pair of neutral Sb and Xe atoms in vacuum, lowest electronic state found, relative to the separate atoms by scalar-relativistic CCSD(T) (remark: not checked against measurements) → interatomic potential energy U(r) at r = 1.4 Å 72.68 eV, interatomic potential energy U(r) at r = 1.5 Å 51.75 eV, interatomic potential energy U(r) at r = 1.6 Å 36.95 eV, interatomic potential energy U(r) at r = 1.8 Å 18.87 eV, interatomic potential energy U(r) at r = 2 Å 9.732 eV, interatomic potential energy U(r) at r = 2.2 Å 5.211 eV
pair of neutral Ga and Kr atoms in vacuum, lowest electronic state found, relative to the separate atoms by scalar-relativistic Hartree-Fock (remark: not checked against measurements) → interatomic potential energy U(r) at r = 0.25 Å 11299.6 eV, interatomic potential energy U(r) at r = 0.3 Å 7331.6 eV, interatomic potential energy U(r) at r = 0.35 Å 4880.0 eV, interatomic potential energy U(r) at r = 0.4 Å 3413.9 eV, interatomic potential energy U(r) at r = 0.45 Å 2448.5 eV, interatomic potential energy U(r) at r = 0.5 Å 1783.1 eV